diffusion of the interstitial O along the coincidence interface of RuAl(110) with Ta-terminated WC-type TaN(0001), matched at 6:10 surface cells, rotated by 24.7°, TaN strained by 1.6% and -0.5% by RPBE (remark: the same calculation in r2SCAN missed its lab check; an idealized interface) -> segregation energy referenced to the identical defect in bulk RuAl (negative values favor segregation) -1.73 eV